First-principles data

Ta2InBiO8 (space group #2)
functional: DFT-r2SCAN
magnetic moment per atom: 0.00 μB per atom

Ba3Si2As4 (space group #15)
functional: DFT-HSE06
calculated smallest direct band-gap energy Eg,dir: 1.45 eV